DFT results

crystal	system	functional	remark	mean Bader charge of the Ge bonded to it (before the kick) [e]
initially bare Ge(100), with buckled dimers (p(2×2)), then modified (added HF: 1.6 per nm²)	recoil ejection of F from the surface, kick along the outward normal to the F atom, which has 1 F-Ge bond to the surface and is outermost, 1.28 nm² cell at 0 K	r²SCAN	Bader's method divides the host's own bonds unreliably	0.63